Ir2ZnZr (I4/mmm); PBEsol; density of electronic states g(E) within roughly 0.4 eV on either side of the Fermi level: 0.236 states/eV per atom; highest Γ-point phonon frequency of the simulation cell: 242.3 1/cm
ordered W0.75Mo0.25Se2 (P-6m2), +2.4% biaxial strain in the (0001) plane; HSE06; theoretical minimum vertical band gap: 1.352 eV
YScSe2 (P4/mmm); PBEsol; C13: 20.65 GPa; C33: 222.6 GPa; C44: 16.57 GPa; isotropically averaged Drude plasma energy: 6.133 eV; unscreened plasma energy in the basal plane: 6.133 eV; intraband plasma frequency ω_p (E ∥ c): 6.131 eV
PbCdBr2I2 (C2/m); PET-OMat-S+D3(BJ) (machine-learned potential) (remark: without LO-TO splitting); ω_max(Γ): 134 1/cm